Simulation summary

formula; symmetry; system; method; vacuum work function [eV]
(010) SnPb5Te6 surface; C2/m, No. 12; thickness t = 6.8 Å; r²SCAN; 4.22